formula, symmetry, case, functional, remark, magnetic moment per atom [μB per atom]
Mn-Pt-Ni compound Mn2PtNi5, "Cmmm, #65", "+2% strain along the [100] axis, no transverse cell relaxation", PBEsol, -, 1.18
lithium manganese selenide LiMn2Se4, "Fd-3m, #227", -, rSCAN, -, 1.00
Sr3FeVO7, I4mm, -, r2SCAN, -, 0.01
Co3IrSiGe, "Pm, #6", -, PBE, -, 0.28
zirconium chromium boride Zr2CrB2, "P4/mbm, #127", "+3% equibiaxial strain in (001), other strain components zero", PBE, not the ground state, 0.22
barium titanium vanadium oxide Ba2TiVO6, "P4/mmm, #123", [001] axis strained uniaxially by +3%, PBEsol, -, 0.07
zinc manganese telluride ZnMnTe2, "P-3m1, #164", -, PBEsol, not the ground state, 1.14
strontium vanadium tin sulfide Sr2VSnS6, "P-3m1, #164", at a pressure of 4.5 GPa, PBEsol, -, 0.10